Computed values

crystal; space group; case; theory; remark; relative energy of the site in a cubic-stacked layer 0.9 Å from the fault centre towards the anion-terminated face [eV]; site energy ΔE in a hexagonal (h) stacking environment, 1.6 Å from the centre of the planar defect towards the cation-terminated face [eV]; relative energy of the site in a cubic-stacked layer 3.5 Å from the fault centre towards the anion-terminated face [eV]; relative energy of the site with local cubic stacking 4.1 Å from the fault midplane on the cation-face side [eV]; site energy ΔE in a hexagonal (h) stacking environment, 14.2 Å from the centre of the planar defect towards the cation-terminated face [eV]
hexagonal CSi; P63mc, No. 186; zirconium occupying the silicon site at a triple Shockley fault with (5,3) stacking on the (0001) plane, polytype 4H, Zhdanov sequence running towards the Si face, q = 0, referenced to its cubic (k) site in the bulk; r2SCAN (VASP); not checked against measurements; 0.212; 0.246; 0.222; 0.013; 0.252